First-principles data

Formula	Symmetry	System	Method	Remark	net spin moment [μ_B/atom]
Co₃Cu(110)	P4/mmm	8.7 Å film	DFT-PBEsol	-	1.27
IrRh₂CoAl₄(11-20)	R-3m	4.2 Å film	r2SCAN+rVV10	-	0.20
Ta₃WMn₂	-	(101) thin film, about 12 Å thick ({310} on the underlying cubic axes), with Fe for the outermost Mn	DFT-PBEsol	-	0.12
CoAu₃Ni₃	Imm2	-	hybrid DFT (HSE06)	-	0.69
Cr₂Pd₃Pt₅	Pm	-	mBEEF	not the ground state	0.62
Mn₆FeCo₃Ge₆	P312	-	DFT (r2SCAN)	-	1.44
Pt₂NiAg	P4/mmm	-	DFT (r2SCAN)	-	0.40
Fe₂PdNi₆	-	(001) thin film, about 7 Å thick (on the ordered crystal's own axes), with Co for the outermost Ni	DFT (r2SCAN)	-	1.47